First-principles data

With r2SCAN+U, with HSE06's ε∞, we obtain for Li5Ni5Sn2O12 in C2 a highest vibration at Γ, with the longitudinal shift of 664 cm⁻¹.